Calculated properties

With PBEsol, we obtain for Sc2FeCo3 (R-3m) (+1.6% biaxial strain in the (0001) plane) a volume of 13.4 Å³ per atom.